Simulation summary

We ran r²SCAN on LuSiNO2 [Imma, no. 74] and found that its formation energy is -2.53 eV/atom.